formula  symmetry  method  remark  result
TlPdNpTe3  P21/m  DFT-HSE06  -  calculated band gap 0.0 eV
Ca2PbHgCl8  P2/m  r2SCAN+rVV10  -  mean electron effective mass 1.90 electron masses
Ag$_{3}$AsSe$_{4}$  P$\bar{4}$3m, No. 215  r2SCAN+rVV10  -  reflectance (450 nm) 26 %; reflectance (550 nm) 28 %; reflectance (633 nm) 25 %; reflectance (650 nm) 25 %
C$_{13}$H$_{14}$ClN$_{5}$  P$\bar{1}$, No. 2  r2SCAN+rVV10  -  electron density of states mass 7.7 m_e; effective density of conduction states at 300 K 5.3e+20 per cm³; distance to the next conduction band 0.03 eV; hole mass 6.3 m_e; hole density of states mass 6.0 m_e; effective density of valence states at 300 K 3.7e+20 per cm³
Sn$_{3}$S$_{2}$Cl$_{2}$  C2/m, No. 12  r2SCAN+rVV10 shifted to the HSE06 gap  -  refractive index at long wavelengths 2.86; electronic permittivity 8.16; refractive index at 589 nm 3.52; birefringence at long wavelengths 0.365; birefringence at 589 nm 1.050; onset of direct absorption at 1 per μm 1.99 eV
La$_{2}$IrIn  Cmcm, No. 63  DFT-r2SCAN  -  width of hyperbolic range 0.00 eV; mean interband ε2 from 800 to 2500 nm 34
Ag$_{5}$Ge  Cmmm, No. 65  DFT-r2SCAN  -  field gradient Vzz (Ge) 1.42 ×10²¹ V/m²; field gradient's asymmetry (Ge) 0.33; quadrupole coupling size (Ge) 6.72 MHz; highest NQR line (Ge) 1.11 MHz
Sc$_{4}$Mg$_{5}$In  C2/m, No. 12  DFT-r2SCAN  -  field gradient Vzz (In) 9.47 ×10²¹ V/m²; field gradient's asymmetry (In) 0.27; quadrupole coupling size (In) 177 MHz; highest NQR line (In) 29.3 MHz
YMgGa$_{4}$  P$\bar{6}$m2, No. 187  DFT-r2SCAN  -  volume 19 Å³ per atom
(H3O)(HF)F  P21/c  r2SCAN+rVV10  -  hole mass (at 21° from [101]) 4.0 m_e; hole mass (along b) 5.2 m_e; hole mass (at 30° from a) 16 m_e
NaVF$_{3}$  Pnma, No. 62  r2SCAN+U shifted to the HSE06 gap  -  onset of direct absorption at 1 per μm 4.94 eV; calculated onset above band gap 1.35 eV; onset of direct absorption at 10 per μm 5.95 eV; direct absorption at 589 nm 0.00 per μm; efficiency of an ideal solar cell 0.5 μm thick by direct absorption 0.0 %
C11H8Br2  P21  r2SCAN+rVV10  -  electron density of states mass 3.5 m_e; effective density of conduction states at 300 K 1.7e+20 per cm³; distance to the next conduction band 0.00 eV; hole mass 5.0 m_e; hole density of states mass 6.2 m_e; effective density of valence states at 300 K 3.9e+20 per cm³
MgGaAl14  Amm2  DFT-r2SCAN  metallic, and in good metals electrons carry most of the heat  bulk over shear modulus 2.99; longitudinal sound speed 6.31 km/s; transverse sound speed 3.03 km/s; mean sound speed 3.41 km/s; Debye temperature 400 K; minimum lattice thermal conductivity 1.1 W/(m K)
Ho$_{2}$Fe$_{17}$C$_{3}$  R$\bar{3}$m, No. 166  DFT-r2SCAN  -  states at the Fermi level 0.52 per eV per atom
MnIrSi  P$\bar{6}$2m, No. 189  r2SCAN + spin-orbit coupling  -  magnetic anisotropy constant -3.16 MJ/m³; magnetic anisotropy energy -0.83 meV per magnetic atom; spin magnetisation 1.09 T
Pd$_{3}$Au$_{2}$In$_{2}$  C2/m, No. 12  DFT-r2SCAN  -  mean Bader basin volume (Pd) 16.8 Å³; mean Bader basin volume (Au) 19.5 Å³; mean Bader basin volume (In) 15.5 Å³